First-principles data

* Mg3CdZn2O6 in C222, neutral Mg vacancy (site 1 of 2), 48-atom cell: DFT (PBEsol) cell spin magnetic moment 2 μ_B, largest local magnetic moment (spin contribution) 0.306 μ_B
* La₅Ru₃Al₂ in I2₁3, Mn dopant on a Ru site (Mn_Ru), 1 of 12 replaced: DFT (r2SCAN) (remark: doubtful) cell spin magnetic moment 0.982 μ_B
* akimotoite (MgSiO₃) in R3̄, Fe dopant on a Si site (Fe_Si), 1 of 14 replaced: DFT (r2SCAN) (remark: doubtful) cell spin magnetic moment 4 μ_B, largest local magnetic moment (spin contribution) 3.356 μ_B
* H2InAsO5 in P-1, Zn substituting for In, 1 in 4: DFT (r2SCAN) cell spin magnetic moment 1 μ_B, largest local magnetic moment (spin contribution) 0.454 μ_B
* SnGeSi₄N₈ in Pm, Al dopant on a Si site (Al_Si) (site 3 of 4), 1 of 8 replaced: DFT (PBEsol) (remark: doubtful: the moment doesn't fit the electron count, so bands are partly filled on this k-mesh) cell spin magnetic moment 0.666 μ_B, largest local magnetic moment (spin contribution) 0.149 μ_B
* MgB₄ in Pnma, Ru dopant on a Mg site (Ru_Mg), 1 of 8 replaced: DFT (PBEsol) (remark: doubtful: the moment doesn't fit the electron count, so bands are partly filled on this k-mesh) cell spin magnetic moment 0.889 μ_B, largest local magnetic moment (spin contribution) 0.501 μ_B
* Tl₂PdHg₂Cl₈ in C2/m, Ca dopant on a Tl site (Ca_Tl), 1 of 4 replaced: DFT (r2SCAN) cell spin magnetic moment 0.998 μ_B
* Ag6SiSO8 in I41/amd, Nb substituting for Ag (5-fold site), 1 in 12: N12 (remark: doubtful: the moment doesn't fit the electron count, so bands are partly filled on this k-mesh) cell spin magnetic moment 0.503 μ_B, largest local magnetic moment (spin contribution) 0.410 μ_B
* β-MgMoO₄, Si dopant on a Mg site (Si_Mg) (site 2 of 2), 1 of 4 replaced: DFT (PBEsol) cell spin magnetic moment 0.000 μ_B, largest local magnetic moment (spin contribution) 0.346 μ_B
* Sc₅Al₃N₈ in R3̄m, C dopant on a N site (C_N) (site 3 of 4), 4.17% C doping: SOGGA (remark: doubtful: the moment doesn't fit the electron count, so bands are partly filled on this k-mesh) cell spin magnetic moment 0.506 μ_B, largest local magnetic moment (spin contribution) 0.113 μ_B
* HfVSi₂O₇ in C2, Se dopant on an O site (Se_O) (site 1 of 4), 1 of 21 replaced: DFT (PBEsol) cell spin magnetic moment 9 μ_B, largest local magnetic moment (spin contribution) 2.288 μ_B
* LiRuF₆ in P312, neutral interstitial H (Hᵢ), 24 atoms/cell: MS-B86bl cell spin magnetic moment 8 μ_B, largest local magnetic moment (spin contribution) 2.101 μ_B
* frankdicksonite (BaF₂), neutral interstitial H (Hᵢ), 24 atoms/cell: DFT (r2SCAN) cell spin magnetic moment 1 μ_B, largest local magnetic moment (spin contribution) 0.835 μ_B
* SrCaAuN in P21/m, Pb substituting for Ca, 1 in 8: BEEF-vdW (remark: doubtful: the moment doesn't fit the electron count, so bands are partly filled on this k-mesh) cell spin magnetic moment 0.887 μ_B, largest local magnetic moment (spin contribution) 0.213 μ_B
* NaScP2S6 in Fdd2, Zr substituting for Sc, 1 in 4: DFT (PBEsol) cell spin magnetic moment 1 μ_B, largest local magnetic moment (spin contribution) 0.402 μ_B
* SnBr₂ in P6₃/m, neutral Br interstitial (Brᵢ), 36 atoms/cell: DFT (LDA) cell spin magnetic moment 1 μ_B, largest local magnetic moment (spin contribution) 0.190 μ_B